[PBEsol] NaLiAg6I8 in #216: E_form = -0.59 eV per atom
[PET-MAD-S 1.6 (machine-learned potential)] LiAgPdH2 in #63: E_form = -0.19 eV per atom
[MACE-MPA-0 (machine-learned potential)] VMn7N2 in #123: E_form = -0.29 eV per atom
[PET-OMat-S (machine-learned potential)] FeCoNi in P3m1: E_form = 0.02 eV per atom
[r²SCAN] N-melilite (Y2Si3N4O3) (remark: doubtful: it includes the strain energy of another functional's geometry): E_form = -2.38 eV per atom
[PET-OMat-S (machine-learned potential)] Na2TaNbS6 in #146: E_form = -1.00 eV per atom
[PET-OMat-S+D3(BJ) (machine-learned potential)] NbSeSBr2 in P-1, sheet, 1 layer: E_form = -0.91 eV per atom
[r²SCAN] Fe3Ni4 in #166 (remark: doubtful: it includes the strain energy of another functional's geometry): E_form = 0.00 eV per atom
[LDA] GeSb2SeTe3 in #160 (remark: doubtful: it includes the strain energy of another functional's geometry): E_form = -0.11 eV per atom
[r2SCAN+D3(BJ)] Cd2Sn2AsP3 in #5 (remark: doubtful: it includes the strain energy of another functional's geometry): E_form = -0.16 eV per atom
[r2SCAN+D3(BJ)] PbGa2GeTe2 in #12, 2D form, number of layers: 1: E_form = -0.12 eV per atom
[PBE] NaAlAsI in #69: E_form = -0.50 eV per atom
[WC] Ti5Pd3Si8 in #6 (remark: doubtful: it includes the strain energy of another functional's geometry): E_form = -0.61 eV per atom
[SevenNet-0 (machine-learned potential)] Cs4Ga3BSe12 in #1: E_form = -0.74 eV per atom
[rSCAN] VMnAlC in #187 (remark: doubtful: it includes the strain energy of another functional's geometry): E_form = -0.40 eV per atom
[SevenNet-l3i5 (machine-learned potential)] IrRuO4 in #65: E_form = -0.90 eV per atom
[SevenNet-l3i5+D3(BJ) (machine-learned potential)] InGaSe2 in P63mc: E_form = -0.49 eV per atom
[PBE+D3(BJ)] W3MoTeSe7 in #6: E_form = -0.44 eV per atom
[PET-OMAD-S (machine-learned potential)] ordered ZnS0.5Se0.5 in #156: E_form = -0.74 eV per atom
[r²SCAN] TiO2(B) in C2/m: E_form = -3.37 eV per atom; vs measured: TiO2 (phase not stated): formation enthalpy = -944.7 kJ/mol, or -3.264 eV/atom (298 K)
[PET-MAD-S 1.6+D3(BJ) (machine-learned potential)] HfTiN2Cl2 in #11: E_form = -2.01 eV per atom
[SevenNet-l3i5 (machine-learned potential)] Ge13Si in #160: E_form = 0.00 eV per atom
[PBEsol] K2NaTaNb2O9 in Pm: E_form = -2.66 eV per atom
[PBE] SrCa2F6 in #71: E_form = -3.92 eV per atom